Simulation summary

According to SG4, the (101̄0) PdNiSn surface (P6̄2m) (18.4 Å thick layer) (remark: doubtful: it includes the strain energy of another functional's geometry) has a surface energy of 1.65 J/m2.

At the DFT-r2SCAN level, CsScTe₂ (Cmcm) shows a lattice constant a of 4.358 Å, a lattice constant b of 7.542 Å, a lattice constant c of 17.67 Å, a density of 4.953 g/cm³, a mean distance to the nearest neighbour of 3.179 Å and a mean distance from Cs to its 6 nearest neighbours of 3.778 Å.

According to DFT-HSE06, P substituting for O in CaScAsO (Pmma) (1 in 8) (remark: doubtful: it includes the strain energy of another functional's geometry) has a substitution energy of 6.92 eV.

According to DFT-r2SCAN, N-site C (C(N)) in LiCa₂NSe (P4/mmm) (1/8 substitution) has a calculated widest gap near the Fermi level of 0.476 eV and a calculated gap between filled and empty levels of 0.000 eV.

According to revTPSS, Zr4TiN5 (R-3m) has a density of states within about 0.4 eV of the Fermi level of 0.353 states/eV per atom.

According to DFT-PBEsol, Ni5Ge (C2/m) has a density of states within about 0.2 eV of the Fermi level of 1.298 states/eV per atom, a spin polarisation near the Fermi level of -22.84 %, a shear modulus (Hill average) of 76.56 GPa, a Young's modulus (Hill average) of 206.1 GPa, a largest spin moment on one atom of 0.176 μB and a Poisson's ratio (Hill average) of 0.346.

According to DFT-HSE06, Sr₂Pd₄GeBi₃ (P4̄m2) has a density of states within about 0.4 eV of the Fermi level of 0.411 states/eV per atom.

At the DFT-HSE06 level, the (001) RuBiO₄ surface (P2₁/c) (7.3 Å thick layer) (remark: doubtful: it includes the strain energy of another functional's geometry) shows a surface energy of 0.47 J/m2.

At the HLE16 level, a free-standing 2D crystal of AlPSiS (P3m1) (3 monolayers) (remark: doubtful) shows an electron affinity of 6.82 eV.

At the DFT-r2SCAN level, Cu-site Au (Au(Cu)) in TiCoNiCu (Pmmm) (1/8 substitution) shows a density of states within about 0.4 eV of the Fermi level of 0.408 states/eV per atom.

At the DFT-HSE06 level, a neutral Si-on-Ga antisite (Si(Ga)) in CdGa₂SiO₆ (P3̄m1) (40-site supercell) shows a calculated widest gap near the Fermi level of 1.674 eV and a calculated gap between filled and empty levels of 0.000 eV.

According to DFT-PBEsol, TiAlPt₁₀P₂ (I4/mmm) has a calculated band gap of 0.00 eV.

At the DFT-HSE06 level, the (110) Pd₂In surface (C2/m) (3.7 Å thick layer) (remark: doubtful: it includes the strain energy of another functional's geometry) shows a surface energy of 1.39 J/m2.

According to r2SCAN+D3(BJ), S-site Cl (Cl(S)) (site 7 of 9) in Hf₃Zr₂S₉Se (P3m1) (1/27 substitution) (remark: doubtful: the moment doesn't fit the electron count, so bands are partly filled on this k-mesh) has a net spin moment of the cell of 0.529 μB and a largest spin moment on one atom of 0.076 μB.

According to DFT-r2SCAN, the (100) ordered Hg₀.₄Zn₀.₆Te surface (I4̄m2) (6.6 Å thick layer) (remark: doubtful: it includes the strain energy of another functional's geometry) has a surface energy of 0.26 J/m2.

According to rVV10, a neutral Te-on-Ga antisite (Te(Ga)) (site 4 of 4) in ordered GaTe₀.₂₅S₀.₇₅ (P3m1) (32-site supercell) has a calculated gap between filled and empty levels of 0.000 eV.

According to DFT-HSE06, Sn-site Ga (Ga(Sn)) (4-fold site) in Au₂AgSn₄ (R3̄m) (Ga doping level: 25%) has a density of states within about 0.4 eV of the Fermi level of 0.317 states/eV per atom.

At the r2SCAN+D3(BJ)-ATM level, Lu-site Sr (Sr(Lu)) in LuCuO₂ (P6₃/mmc) (1/8 substitution) shows a calculated widest gap near the Fermi level of 2.612 eV and a calculated gap between filled and empty levels of 0.000 eV.

At the DFT-PBEsol level, Co3Cu2 (R-3m) shows a magnetic moment of 0.95 μB/atom.

At the DFT-r2SCAN level, a (110) surface slab of Hf₃RhCu₂ (t_film ≈ 9 Å, surface ∥ parent {110}_cubic, outermost Cu → Ag) shows a density of states within about 0.2 eV of the Fermi level of 0.907 states/eV per atom.

According to HISS, Ni-site Au (Au(Ni)) in CaNi₃Cu₂ (P6/mmm) (1/18 substitution) has a density of states within about 0.4 eV of the Fermi level of 0.344 states/eV per atom.

At the DFT-r2SCAN level, TaRuCo2 (I4/mmm) shows an elastic Debye temperature of 468.9 K.

At the r2SCAN+rVV10 level, Zn substituting for Ga (next to 5 Ga) in BaCoGa6 (P4/mmm) (4.17% Zn) shows a density of states within about 0.4 eV of the Fermi level of 0.498 states/eV per atom.

According to DFT-r2SCAN, Mg substituting for Sc (site 2 of 3) in Sc3InAl2N6 (Pm) (1 in 12) has a calculated widest gap near the Fermi level of 1.730 eV and a calculated gap between filled and empty levels of 0.000 eV.